Calculations on the intermediate in the aqueous cleavage of the Ge-O bond of Ge(OH)3-OSiH3 (a cluster model of SiGe's oxide) by HF2⁻ (2 further explicit waters, etchant at 1 mol/L, associative path; at this point: adduct) with ωB97M-V/SMD//B3LYP-D4 yield a Ge–O(leaving group) Wiberg bond index of 0.68, a charge of the central Ge in Knizia's intrinsic atomic orbital scheme of 1.76 e, an IAO charge on the leaving O of -0.99 e and a new-bond Ge–F Wiberg index of 0.45.
With TASK on r2SCAN geometries, we obtain for InAlP2 (P-4m2) with Be on 12.5% of the In sites (1.4×10²¹ cm⁻³) (ordered alloy, periodic array of neutral dopants, at the undoped r2SCAN lattice, no spin-orbit coupling) (remark: the same calculation in HSE06 missed its lab check) a hole optical mass from rigid-band filling of the pure host to the same carrier concentration of 0.676 m₀ and an unscreened intraband plasma energy ħω_p of the dopant-free host with the Fermi level rigidly shifted to the same hole density of 1.67 eV.